Computed values

According to HSE06+D3(BJ), P(S) in GaInSSe [#12] (1/6 substitution) (remark: doubtful: it relaxed to a cell whose proportions differ from the given one's by over 8%) has a theoretical largest energy gap near the Fermi level of 1.027 eV, a theoretical electronic gap between occupied and empty levels of 0.569 eV, a total magnetization of the cell of 1 Bohr magnetons and a maximum spin magnetic moment on a single atom of 0.397 Bohr magnetons.